DFT results

Calculations on Cu6 Mn1 Ni5 in Immm (at 9 GPa) with DFT (r2SCAN) yield a volume of 10.7 Å^3/atom.
With DFT (r2SCAN), we obtain for Ag3 As2 Cs1 Rb2 in R-3m (-3% biaxial strain in the (0001) plane) a volume of 29.8 Å^3/atom.
With DFT (PBEsol), we obtain for Al1 As2 In5 P4 in P1 a volume of 25.2 Å^3/atom.
Calculations on In2AlSe4 in I-4 (+0.75% biaxial strain in the (001) plane) with DFT (r2SCAN) yield a volume of 29.4 Å^3/atom.